{"compound": "tetragonal RhRu₃Y₂Si₄", "space_group": "P4̄m2", "method": "r2SCAN meta-GGA", "electrons per atom (filled shells, Y 4d)": 2.0, "band centre from the Fermi level (filled shells, Y 4d) [eV]": -2.79, "electrons per atom (filled shells, Ru 4d)": 7.5, "band centre from the Fermi level (filled shells, Ru 4d) [eV]": -2.57, "electrons per atom (filled shells, Rh 4d)": 8.4, "band centre from the Fermi level (filled shells, Rh 4d) [eV]": -3.31}
{"compound": "cubic NiCoHf₂", "space_group": "Fm3̄m", "method": "r2SCAN meta-GGA", "electrons per atom (filled shells, Hf 5d)": 3.2, "band centre from the Fermi level (filled shells, Hf 5d) [eV]": -2.60, "electrons per atom (filled shells, Co 3d)": 7.8, "band centre from the Fermi level (filled shells, Co 3d) [eV]": -2.41, "electrons per atom (filled shells, Ni 3d)": 8.8, "band centre from the Fermi level (filled shells, Ni 3d) [eV]": -2.35}
{"compound": "monoclinic Zn₂Au₈Cu", "space_group": "C2/m", "method": "r2SCAN meta-GGA", "electrons per atom (filled shells, Cu 3d)": 9.8, "band centre from the Fermi level (filled shells, Cu 3d) [eV]": -2.26, "electrons per atom (filled shells, Au 5d)": 9.8, "band centre from the Fermi level (filled shells, Au 5d) [eV]": -4.63, "electrons per atom (filled shells, Zn 3d)": 10, "band centre from the Fermi level (filled shells, Zn 3d) [eV]": -7.77}
{"compound": "cubic Ga₇Ir₃", "space_group": "Im3̄m", "method": "r2SCAN meta-GGA", "electrons per atom (filled shells, Ir 5d)": 8.1, "band centre from the Fermi level (filled shells, Ir 5d) [eV]": -2.87, "electrons per atom (filled shells, Ga 4s)": 1.1, "band centre from the Fermi level (filled shells, Ga 4s) [eV]": -6.27, "electrons per atom (filled shells, Ga 4p)": 1.9, "band centre from the Fermi level (filled shells, Ga 4p) [eV]": -3.71}
{"compound": "La2Ir4AuSn3", "space_group": "P-4m2", "method": "r2SCAN meta-GGA", "electrons per atom (filled shells, La 5d)": 2.0, "band centre from the Fermi level (filled shells, La 5d) [eV]": -2.68, "electrons per atom (filled shells, La 4f)": 0.2, "band centre from the Fermi level (filled shells, La 4f) [eV]": -1.75, "electrons per atom (filled shells, Ir 5d)": 8.2, "band centre from the Fermi level (filled shells, Ir 5d) [eV]": -2.46}
{"compound": "zircon-type TmPO₄", "method": "r2SCAN meta-GGA", "electrons per atom (filled shells, Tm 5d)": 1.2, "band centre from the valence band top (filled shells, Tm 5d) [eV]": -3.48, "electrons per atom (filled shells, P 3p)": 1.0, "band centre from the valence band top (filled shells, P 3p) [eV]": -5.11, "electrons per atom (filled shells, O 2p)": 5.0, "band centre from the valence band top (filled shells, O 2p) [eV]": -2.67}
{"compound": "orthorhombic CuO₂F", "space_group": "Pmn2₁", "method": "r2SCAN meta-GGA", "electrons per atom (filled shells, Cu 3d)": 9.2, "band centre from the valence band top (filled shells, Cu 3d) [eV]": -2.42, "electrons per atom (filled shells, O 2p)": 4.1, "band centre from the valence band top (filled shells, O 2p) [eV]": -5.44, "electrons per atom (filled shells, F 2p)": 5.7, "band centre from the valence band top (filled shells, F 2p) [eV]": -4.75}
{"compound": "hilgardite (Ca₂B₅O₉Cl·H₂O)", "space_group": "Cc", "method": "r2SCAN meta-GGA", "electrons per atom (filled shells, H 1s)": 0.4, "band centre from the valence band top (filled shells, H 1s) [eV]": -7.11, "electrons per atom (filled shells, B 2p)": 1.1, "band centre from the valence band top (filled shells, B 2p) [eV]": -5.09, "electrons per atom (filled shells, O 2p)": 5.0, "band centre from the valence band top (filled shells, O 2p) [eV]": -3.07}
{"compound": "monoclinic Fe₂AsTe₃", "space_group": "Pm", "method": "r2SCAN meta-GGA", "electrons per atom (filled shells, Fe 3d)": 7.0, "band centre from the Fermi level (filled shells, Fe 3d) [eV]": -1.90, "electrons per atom (filled shells, As 4s)": 1.8, "band centre from the Fermi level (filled shells, As 4s) [eV]": -11.09, "electrons per atom (filled shells, As 4p)": 3.6, "band centre from the Fermi level (filled shells, As 4p) [eV]": -3.37}
{"compound": "rhombohedral InNi₂SbO₆", "space_group": "R3", "method": "r2SCAN+U", "electrons per atom (filled shells, Ni 3d)": 8.2, "band centre from the valence band top (filled shells, Ni 3d) [eV]": -2.41, "electrons per atom (filled shells, In 5s)": 0.5, "band centre from the valence band top (filled shells, In 5s) [eV]": -5.42, "electrons per atom (filled shells, In 5p)": 0.7, "band centre from the valence band top (filled shells, In 5p) [eV]": -4.08}
{"compound": "triclinic MnLaTl₂Br₈", "space_group": "P1̄", "method": "r2SCAN+U+rVV10", "electrons per atom (filled shells, Tl 6s)": 1.9, "band centre from the valence band top (filled shells, Tl 6s) [eV]": -3.42, "electrons per atom (filled shells, Tl 6p)": 0.8, "electrons per atom (filled shells, La 5d)": 1.6, "electrons per atom (filled shells, La 4f)": 0.2, "band centre from the valence band top (filled shells, La 4f) [eV]": -1.27}
{"compound": "Ca2Ti6O11N2", "space_group": "Cm", "method": "r2SCAN meta-GGA", "electrons per atom (filled shells, Ti 3d)": 2.0, "band centre from the valence band top (filled shells, Ti 3d) [eV]": -3.66, "electrons per atom (filled shells, O 2p)": 5.0, "band centre from the valence band top (filled shells, O 2p) [eV]": -3.21, "electrons per atom (filled shells, N 2p)": 4.1, "band centre from the valence band top (filled shells, N 2p) [eV]": -2.05}
{"compound": "trigonal Co₃Fe₂Ge", "space_group": "P3̄m1", "method": "r2SCAN meta-GGA", "electrons per atom (filled shells, Fe 3d)": 6.6, "band centre from the Fermi level (filled shells, Fe 3d) [eV]": -3.76, "electrons per atom (filled shells, Co 3d)": 7.9, "band centre from the Fermi level (filled shells, Co 3d) [eV]": -2.86, "electrons per atom (filled shells, Ge 4s)": 1.5, "band centre from the Fermi level (filled shells, Ge 4s) [eV]": -10.32}
{"compound": "Lu2GeO5", "space_group": "C2/c", "method": "r2SCAN meta-GGA", "electrons per atom (filled shells, Lu 5d)": 1.1, "band centre from the valence band top (filled shells, Lu 5d) [eV]": -2.59, "electrons per atom (filled shells, Lu 4f)": 14, "band centre from the valence band top (filled shells, Lu 4f) [eV]": -1.64, "electrons per atom (filled shells, Ge 4s)": 0.5, "band centre from the valence band top (filled shells, Ge 4s) [eV]": -6.83}
{"compound": "tetragonal RhCoTi₂", "space_group": "P4/mmm", "method": "r2SCAN meta-GGA", "electrons per atom (filled shells, Ti 3d)": 2.9, "band centre from the Fermi level (filled shells, Ti 3d) [eV]": -2.51, "electrons per atom (filled shells, Co 3d)": 7.7, "band centre from the Fermi level (filled shells, Co 3d) [eV]": -2.78, "electrons per atom (filled shells, Rh 4d)": 8.3, "band centre from the Fermi level (filled shells, Rh 4d) [eV]": -3.62}
{"compound": "NaHf2VF11", "space_group": "C2/m", "method": "r2SCAN+U", "electrons per atom (filled shells, Hf 5d)": 1.4, "band centre from the valence band top (filled shells, Hf 5d) [eV]": -7.57, "electrons per atom (filled shells, V 3d)": 3.4, "band centre from the valence band top (filled shells, V 3d) [eV]": -0.60, "electrons per atom (filled shells, F 2p)": 5.6, "band centre from the valence band top (filled shells, F 2p) [eV]": -6.43}
{"compound": "monoclinic TaTi₄Hf", "space_group": "C2/m", "method": "r2SCAN meta-GGA", "electrons per atom (filled shells, Hf 5d)": 3.2, "band centre from the Fermi level (filled shells, Hf 5d) [eV]": -1.44, "electrons per atom (filled shells, Ti 3d)": 2.9, "band centre from the Fermi level (filled shells, Ti 3d) [eV]": -1.11, "electrons per atom (filled shells, Ta 5d)": 4.2, "band centre from the Fermi level (filled shells, Ta 5d) [eV]": -1.52}
{"compound": "monoclinic In₃Nb₂Sc₄N₃", "space_group": "C2/c", "method": "r2SCAN meta-GGA", "electrons per atom (filled shells, In 5p)": 2.3, "band centre from the Fermi level (filled shells, In 5p) [eV]": -2.69, "electrons per atom (filled shells, N 2p)": 4.1, "band centre from the Fermi level (filled shells, N 2p) [eV]": -5.06}
{"compound": "BaLaMnN4", "space_group": "P21/m", "method": "r2SCAN meta-GGA", "electrons per atom (filled shells, Ba 5p)": 5.9, "band centre from the valence band top (filled shells, Ba 5p) [eV]": -11.66, "electrons per atom (filled shells, La 5d)": 1.4, "band centre from the valence band top (filled shells, La 5d) [eV]": -2.36, "electrons per atom (filled shells, La 4f)": 0.2, "band centre from the valence band top (filled shells, La 4f) [eV]": -1.26}
{"compound": "monoclinic C₁₆H₁₄CdN₆", "space_group": "P2₁/c", "method": "r2SCAN+rVV10", "electrons per atom (filled shells, H 1s)": 0.7, "band centre from the valence band top (filled shells, H 1s) [eV]": -6.38}
{"compound": "tetragonal InNb₄Ta₃", "space_group": "P4/mmm", "method": "r2SCAN meta-GGA", "electrons per atom (filled shells, Ta 5d)": 4.0, "band centre from the Fermi level (filled shells, Ta 5d) [eV]": -1.68, "electrons per atom (filled shells, Nb 4d)": 4.3, "band centre from the Fermi level (filled shells, Nb 4d) [eV]": -1.79, "electrons per atom (filled shells, In 5s)": 1.0, "band centre from the Fermi level (filled shells, In 5s) [eV]": -6.56}
{"compound": "monoclinic CuTi₂O₁₀P₂", "space_group": "P2₁/c", "method": "r2SCAN+U", "electrons per atom (filled shells, O 2p)": 5.0, "band centre from the valence band top (filled shells, O 2p) [eV]": -2.93}
{"compound": "triclinic C₂₄H₁₈BrCo₂KO₈", "space_group": "P1̄", "method": "r2SCAN+rVV10", "electrons per atom (filled shells, K 3p)": 6.0, "band centre from the valence band top (filled shells, K 3p) [eV]": -11.67, "electrons per atom (filled shells, Co 3d)": 7.5, "band centre from the valence band top (filled shells, Co 3d) [eV]": -1.64, "electrons per atom (filled shells, H 1s)": 0.6, "band centre from the valence band top (filled shells, H 1s) [eV]": -6.74}
{"compound": "tetragonal AuAc₂O₂", "space_group": "I4/mmm", "method": "r2SCAN meta-GGA", "electrons per atom (filled shells, Au 5d)": 9.7, "band centre from the Fermi level (filled shells, Au 5d) [eV]": -4.44, "electrons per atom (filled shells, Ac 6d)": 1.3, "band centre from the Fermi level (filled shells, Ac 6d) [eV]": -4.32, "electrons per atom (filled shells, Ac 5f)": 0.4, "band centre from the Fermi level (filled shells, Ac 5f) [eV]": -4.07}